Simulation summary

crystal; symmetry; system; theory; remark; result
amorphous SiO2 with 4.1 OH/nm²; -; "reaction O-[C3H9Si]* + MoF6 → O-MoF5* + [C3H9Si]F at a full inhibitor layer of (dimethylamino)trimethylsilane (bound by SiMe3(NMe2) + H* → SiC3H9* + C2H7N; 2.8 per nm²), less one molecule per cell,, 1.45 nm² cell"; r2SCAN+rVV10; "not checked against measurements; an unconfirmed saddle; one patch of a glass that a learned potential made; the slab has a lower form"; "transition-state energy (relative to the separated reactants) 1.05 eV; activation barrier (from the adsorbed state) 1.46 eV"
otherwise H-passivated Ge(001)-2×1 surface; -; "reaction SiH3* + H* → SiH2* + H2(g) (elimination from an adsorbed fragment; the group's H leaves with the other site's H) at neighbouring atoms of two dimers in one row (Ge-SiH3 and Ge-H), 2.56 nm² cell"; r2SCAN+rVV10; "not checked against measurements; may be too high, as the path was followed without spin; the path's product lies well above the lowest"; reverse barrier (from the adsorbed products) 0.42 eV
unsupported (001) nanosheet comprising 4 cationic layers of m-ZrO2 (P21/c); -; with 2 × (O replaced by 2 F) on each face per 27 Å² cell; one-shot HSE06 on r2SCAN+rVV10 orbitals and geometries; "this method missed its lab check; the k-mesh can miss a band edge"; ionisation energy (from the bulk band edge, mean of both faces) 10.08 eV
reaction Al(dmap)I2* → Al(dmap)I* + I* on Al/Ni-terminated NiAl(110); -; dmap: 1-dimethylamino-2-propoxide; optB88-vdW//rev-vdW-DF2; "this method puts whole depositions too far uphill; a bond is so stretched that an adsorbate may be little more than its pieces"; reaction energy (each species adsorbed separately) -0.62 eV
gas-phase dissociative ionization e⁻ + OPh → Ph + O⁺ + 2 e⁻; -; parent molecule: phenoxyl radical; PBE0-D3(BJ)//ωB97X-D3(BJ); not checked against measurements; thermochemical threshold energy at 0 K 19.27 eV
B1 magnesium oxide; -; point defect K_{Mg}, charge -1, no free-carrier scattering; PBEsol (partly with r2SCAN force constants) + T-matrix and Boltzmann transport; "the same calculation in r2SCAN missed its lab check on dopants that give free carriers; the defect's scattering is probably a little low"; "threshold defect concentration (lowering the lattice thermal conductivity at 300 K by 10%) 3.5e+19 cm⁻³; threshold defect concentration (lowering the lattice thermal conductivity at 300 K by 50%) 6.8e+20 cm⁻³"
reaction in water in which HF, acting with H3PO4, cleaves the Si–O bond of a Si(OSiH3)F2-OSiH3 cluster used to model SiO2; -; 3 further explicit waters, etchant at 1 mol/L, its parts already together, associative path; B3LYP-D4/C-PCM; this method missed its lab check; Gibbs energy rise at 25 °C (between the two points that set ωB97M-V's barrier) 56.7 kJ/mol
gas-phase reaction CH3CH(CH3)NCHCHO → CH3CHNCHCHO + CH3; -; -; r2SCAN-D4//PBE0-D3(BJ); -; reaction enthalpy at 298 K 246.2 kJ/mol
gaseous CuF2⁺; -; triplet, cation of: copper difluoride; ωB97X-D3(BJ); a ground state's spin is unsure; "harmonic wavenumber (mode 1 of 4 in ascending order) 112 cm-1; harmonic wavenumber (mode 2 of 4 in ascending order) 170 cm-1; harmonic wavenumber (mode 3 of 4 in ascending order) 349 cm-1; harmonic wavenumber (mode 4 of 4 in ascending order) 773 cm-1"
4H-silicon carbide; P63mc; point defect Pt_{Si}, on the hexagonal site of Si, net spin 2 μB at charge 0 and 3 μB at charge -1; HSE; "the spin is unsure; such values missed their lab check"; "relaxation energy (charge 0, from the geometry of charge -1) 0.29 eV; Huang Rhys factor (charge 0, from the geometry of charge -1) 4.2; effective phonon energy (charge 0, along the 0/-1 configuration coordinate) 57 meV; relaxation energy (charge -1, from the geometry of charge 0) 0.31 eV; Huang Rhys factor (charge -1, from the geometry of charge 0) 4.4; effective phonon energy (charge -1, along the 0/-1 configuration coordinate) 60 meV"
a-InGaZnO4 at a low density of 5.53 g/cm³; -; "O atom (bonded to 3 In and 1 Zn; 3.16 Å from the defect) at interstitial H (charge -1; as a hydroxyl; nearest metals Zn at 2.3 Å, In at 2.5 Å, In at 2.6 Å, In at 3.0 Å and Ga at 3.5 Å)"; HSE06 on r2SCAN geometries; "such values missed their lab check; a learned potential made the glass; metals trap two of the electrons, and in HSE06 such forms are almost never as stable as charge +1; includes a lasting rearrangement of the glass"; quadrupole coupling C_Q of ¹⁷O 1.98 MHz
a-Si3N4 slab terminated by NH2 (4.3 nm⁻²) and NH (4.3 nm⁻²); -; "reaction Ru(dmbd)(CO)3 → RuC9H10O3(NH2)* (in which the surface's Si-N bond parts, with what it took from the surface in brackets; Ru(dmbd)(CO)3 = tricarbonyl(2,3-dimethylbutadiene)ruthenium), 1.16 nm² cell"; r2SCAN+rVV10; "one patch of a glass that a learned potential made; the slab has a lower form"; "O-Si distance at the transition state (a bond that the reaction forms) 2.18 Å; C-N distance at the transition state (a bond that the reaction forms) 1.52 Å; Si-N distance at the transition state (a bond that the reaction breaks) 1.99 Å; lower bound on the transition state's imaginary frequency 155 cm-1"
TiCu3; Pmmn; r2SCAN structure, axes a < c < b; HSE06 + Boltzmann transport with a constant mean free path; "the same calculation in r2SCAN missed its lab check; the mean Hall coefficient's sign depends on the scattering that is assumed; so anisotropic that a polycrystal's value can lie far from the mean"; "ordinary weak-field Hall coefficient at 295 K (negative if electron-like) (field along a) -0.212 ×10⁻¹⁰ m³/C; ordinary weak-field Hall coefficient at 295 K (negative if electron-like) (field along b) 0.795 ×10⁻¹⁰ m³/C; ordinary weak-field Hall coefficient at 295 K (negative if electron-like) (field along c) 1.74 ×10⁻¹⁰ m³/C; ordinary weak-field Hall coefficient at 295 K (negative if electron-like) (averaged over directions) 0.774 ×10⁻¹⁰ m³/C"
the reaction Mo(NH)Cl4* → MoNCl4* + H* on Mo/N-terminated β-Mo2N(001); -; -; rev-vdW-DF2; this method puts whole depositions too far uphill; reaction energy (each species adsorbed separately) 0.32 eV
[CoF3(H2O)3](aq); -; octahedral, singlet; B3LYP-D4/C-PCM with no outer waters; -; highest harmonic wavenumber 3787 cm-1
intermediate in the aqueous cleavage of the Ge-O bond of GeH2(SiH3)-OH (a cluster model of SiGe) by acid hydrolysis with H3O⁺; -; "3 further explicit waters, etchant at 1 mol/L, associative path; at this point: adduct"; B3LYP-D4/C-PCM; -; Ge-O distance (bond to the leaving group) 2.467 Å
single H trapped at an O vacancy in amorphous Ga–Zn–O with an Ga:Zn cation ratio of 2:1; -; mean over sites; HISS; "a learned potential made the glass; not checked against measurements; some of its traps are shallow in r2SCAN, and may ionise in a larger cell"; "transition level below conduction band (+1/-1) 0.07 eV; transition level below conduction band (+1/-1, after any downhill hop at each charge) 0.04 eV"
adsorbed CF3I on hydroxylated alpha-Al2O3(0001), 15.3 bridging OH/nm²; -; coverage 0.73 per nm², intact; HSE06-D3//r2SCAN+rVV10; not checked against measurements; adsorption energy (negative if bound) -0.64 eV
Os2Al3; I4/mmm; Al on Os's site paired with one Os vacancy; RPBE; "the same calculation in r2SCAN missed its lab check on diffusion in compounds; a lower path may exist; uses lower magnetic states in which it wasn't relaxed"; "migration barrier (along c) 2.70 eV; activation energy of diffusion, formation plus migration (along c, stoichiometric crystal at 300 °C) 5.31 eV"
Na-for-Ta substitution in amorphous Ta50N32O18; -; mean over sites; r²SCAN; "not checked against measurements; a learned potential made the glass"; substitution energy (against bulk Na and bulk Ta) 1.05 eV
reaction Al(CH3)* + H* → Al* + CH4* on Al-terminated γ-TiAl(110); -; -; r2SCAN+rVV10//rev-vdW-DF2; "the same calculation in rev-vdW-DF2 missed its lab check; the slab's lower magnetic state isn't used"; activation barrier from the separately adsorbed reactants 2.38 eV
gaseous GaMeEt; -; name: ethyl(methyl)gallium; ωB97M-V without VV10//ωB97X-D3(BJ); -; dipole moment 0.52 D
free pair of neutral arsenic and lanthanum atoms; -; lowest electronic state found, relative to the separate atoms; scalar-relativistic r2SCAN; not checked against measurements; "interaction energy (0.3 Å apart) 10814.5 eV; interaction energy (0.35 Å apart) 7340.4 eV; interaction energy (0.4 Å apart) 5047.9 eV; interaction energy (0.45 Å apart) 3551.7 eV; interaction energy (0.5 Å apart) 2588.2 eV; interaction energy (0.6 Å apart) 1472.6 eV"
Te-doped tetragonal Hf0.5Zr0.5O2 (P42/nmc) with 12.5% of the cation sites substituted; -; stress-free, one quasi-random Hf14Zr14Te4O64 cell; HSE06 on r2SCAN+rVV10 geometries; "not checked against measurements; the tetragonal cell is distorted, and is tetragonal only on average"; computed band gap (counting any defect levels) 4.39 eV